PBEsol run on Pb4 S1 Te3 (space group Pm-3m, no. 221) (remark: doubtful: the cell and its end members may not have kept one structure) finished: energy of mixing from PbTe and PbS in the Fm-3m structure = 58.81 meV/atom
PBE run on Pb2TeS (space group P4/mmm) (remark: doubtful: the cell and its end members may not have kept one structure) finished: energy of mixing from PbTe and PbS in the Fm-3m structure = 81.92 meV/atom